We ran r2SCAN on an O atom (bonded to 1 In, 1 Ga and 1 Zn; 3.19 Å from the defect) at an O vacancy holding one H (charge -1; as H on metal; the missing O was bonded to 1 Ga and 2 Zn; nearest metals Zn at 1.3 Å, Zn at 1.6 Å, Ga at 1.7 Å, In at 3.1 Å and Zn at 3.5 Å) in amorphous InGaZnO4 of low density (5.24 g/cm³) (remark: such values missed their lab check; a learned potential made the glass; metals trap two of the electrons, and in HSE06 such forms are almost never as stable as charge +1) and found that its C_Q(¹⁷O) is 4.88 MHz and its ηQ is 0.30. We ran HSE06 on r²SCAN geometries on an O atom (bonded to 1 Ga and 3 Zn; 2.89 Å from the defect) at interstitial H (charge -1; as H on metal; nearest metals Zn at 1.7 Å, Zn at 1.7 Å, Zn at 2.8 Å, Ga at 2.8 Å and Zn at 3.1 Å) in amorphous gallium-zinc oxide (1:2 Ga:Zn) (remark: such values missed their lab check; a learned potential made the glass; usually not the lowest form at this charge) and found that its C_Q(¹⁷O) is 3.53 MHz. When an O atom (bonded to 3 In and 1 Zn; 2.66 Å from the defect) at an O vacancy (charge +2; the missing O was bonded to 2 In and 1 Zn; nearest metals Zn at 2.1 Å, In at 2.2 Å, In at 2.3 Å, In at 3.3 Å and Zn at 3.5 Å) in amorphous In-Ga-Zn-O (In:Ga:Zn = 2:1:3) is calculated with LAK on r²SCAN geometries (remark: such values missed their lab check; a learned potential made the glass), the C_Q(¹⁷O) is -1.89 MHz. When an O atom (bonded to 1 In and 2 Ga at 1.88 to 2.13 Å) in amorphous In-Ga-Zn-O (In:Ga:Zn = 1:3:6) (defect-free, quenched sample 1) is calculated with HSE06 on r²SCAN geometries (remark: such values missed their lab check; a learned potential made the glass), the C_Q(¹⁷O) is 5.62 MHz. We ran HSE06 on r²SCAN geometries on an O atom (bonded to 2 In and 1 Ga; 2.53 Å from the defect) at interstitial H (charge +1; as a hydroxyl; nearest metals Ga at 2.4 Å, In at 2.5 Å, Ga at 2.5 Å, Zn at 2.6 Å and Ga at 2.9 Å) in amorphous In-Ga-Zn-O (In:Ga:Zn = 2:2:1) (remark: such values missed their lab check; a learned potential made the glass) and found that its C_Q(¹⁷O) is 6.06 MHz. We ran r²SCAN with semicore states on an O atom (bonded to 1 In, 1 Ga and 1 Zn at 1.81 to 2.05 Å) in amorphous In-Ga-Zn-O (In:Ga:Zn = 2:1:1) (defect-free, quenched sample 1) (remark: such values missed their lab check; a learned potential made the glass) and found that its C_Q(¹⁷O) is 5.43 MHz. We ran r2SCAN on an O atom (bonded to 4 In; 2.89 Å from the defect) at interstitial H (charge +1; as a hydroxyl; nearest metals In at 2.4 Å, In at 2.5 Å, In at 2.6 Å, In at 2.8 Å and In at 3.3 Å) in amorphous indium-zinc oxide (5:1 In:Zn) (remark: such values missed their lab check; a learned potential made the glass) and found that its C_Q(¹⁷O) is -1.39 MHz and its ηQ is 0.24. We ran HSE06 on r²SCAN geometries on an O atom (bonded to 3 In and 1 Zn at 1.98 to 2.28 Å) in amorphous In-Ga-Zn-O (In:Ga:Zn = 3:1:2) (defect-free, quenched sample 6) (remark: such values missed their lab check; a learned potential made the glass) and found that its C_Q(¹⁷O) is 2.41 MHz. We ran LAK on r²SCAN geometries on an O atom (bonded to 3 Ga at 1.81 to 2.23 Å) in amorphous Ga₂O₃ (a-Ga₂O₃) (defect-free, quenched sample 3) (remark: such values missed their lab check; a learned potential made the glass) and found that its C_Q(¹⁷O) is 3.90 MHz. When an O atom (bonded to 4 Zn; 3.20 Å from the defect) at an O vacancy (charge 0; the missing O was bonded to 1 In and 3 Zn; nearest metals Zn at 1.6 Å, Zn at 1.8 Å, In at 1.9 Å, Zn at 3.1 Å and Zn at 3.2 Å) in amorphous indium-zinc oxide (1:3 In:Zn) is calculated with r2SCAN (remark: such values missed their lab check; a learned potential made the glass; it may ionize in a larger cell), the C_Q(¹⁷O) is -4.12 MHz and the ηQ is 0.85. We ran HSE06 on r²SCAN geometries on an O atom (bonded to 3 Ga; 3.82 Å from the defect) at interstitial H (charge -1; as a hydroxyl; nearest metals Ga at 2.6 Å, Ga at 2.6 Å, In at 2.8 Å, Ga at 3.1 Å and Ga at 3.1 Å) in amorphous indium-gallium oxide (1:5 In:Ga) (remark: such values missed their lab check; a learned potential made the glass; metals trap two of the electrons, and in HSE06 such forms are almost never as stable as charge +1) and found that its C_Q(¹⁷O) is 5.66 MHz. When an O atom (bonded to 1 In and 3 Zn; 2.71 Å from the defect) at interstitial H (charge -1; as H on metal; nearest metals Zn at 1.7 Å, In at 2.1 Å, Zn at 2.3 Å, Ga at 2.6 Å and In at 3.2 Å) in amorphous In-Ga-Zn oxide (In:Ga:Zn = 1:1:2) is calculated with r2SCAN (remark: such values missed their lab check; a learned potential made the glass; usually not the lowest form at this charge), the C_Q(¹⁷O) is -2.84 MHz and the ηQ is 0.83. We ran r2SCAN on an O atom (bonded to 2 In and 1 Zn at 1.88 to 2.17 Å) in amorphous In-Ga-Zn-O (In:Ga:Zn = 2:1:2) (defect-free, quenched sample 1) (remark: such values missed their lab check; a learned potential made the glass) and found that its C_Q(¹⁷O) is 2.75 MHz and its ηQ is 0.61. We ran HSE06 on r²SCAN geometries on an O atom (bonded to 2 In, 1 Ga and 1 Zn; 2.79 Å from the defect) at an O vacancy holding two H (charge 0; as two H on metals; the missing O was bonded to 4 In; nearest metals In at 2.1 Å, In at 2.2 Å, In at 2.6 Å, In at 2.6 Å and In at 3.3 Å) in amorphous In-Ga-Zn-O (In:Ga:Zn = 4:2:3) (remark: such values missed their lab check; a learned potential made the glass) and found that its C_Q(¹⁷O) is -2.80 MHz. When an O atom (bonded to 2 In and 2 Zn at 1.99 to 2.24 Å) in amorphous indium-zinc oxide (1:2 In:Zn) (defect-free, quenched sample 2) is calculated with LAK on r²SCAN geometries (remark: such values missed their lab check; a learned potential made the glass), the C_Q(¹⁷O) is 2.34 MHz. We ran LAK on r²SCAN geometries on an O atom (of a hydroxyl; neighbours Ga at 1.91 Å (which has 5 O), In at 2.16 Å (6 O); H at 0.979 Å; 0.98 Å from the defect) at interstitial H (charge +1; as a hydroxyl; nearest metals Ga at 2.4 Å, Ga at 2.7 Å, In at 2.7 Å, Zn at 2.8 Å and Ga at 2.9 Å) in amorphous In-Ga-Zn-O (In:Ga:Zn = 2:3:1) (remark: such values missed their lab check; a learned potential made the glass; the sign means little, as η is near 1) and found that its C_Q(¹⁷O) is -6.06 MHz and its ηQ is 0.78. When an O atom (bonded to 3 In at 2.02 to 2.11 Å) in amorphous indium-gallium oxide (3:1 In:Ga) (defect-free, quenched sample 2) is calculated with LAK on r²SCAN geometries (remark: such values missed their lab check; a learned potential made the glass), the C_Q(¹⁷O) is 4.59 MHz. When an O atom (bonded to 1 In and 3 Zn; 3.78 Å from the defect) at interstitial H (charge -1; as H on metal; nearest metals In at 1.8 Å, In at 2.3 Å, In at 2.4 Å, Zn at 2.7 Å and In at 3.4 Å) in amorphous In-Ga-Zn-O (In:Ga:Zn = 5:1:3) is calculated with LAK on r²SCAN geometries (remark: such values missed their lab check; a learned potential made the glass; usually not the lowest form at this charge; includes a lasting rearrangement of the glass), the C_Q(¹⁷O) is 2.36 MHz.